DFT results

Q: What does BEEF-vdW give for Er₆Pd₂Pt (P-62m, No. 189)?
A: The mean atomic volume is 25 Å3/atom.

Task: estimate the r2SCAN+rVV10 result for LiZn₂InSeS₃ (Pmn2₁, No. 31).
Answer: mean atomic volume 22 Å3/atom

Task: estimate the r2SCAN+D4 result for TiSbTe₄ (Cm, No. 8).
Answer: mean atomic volume 30 Å3/atom

Task: estimate the r²SCAN result for BaO (F-43m).
Answer: mean atomic volume 26 Å3/atom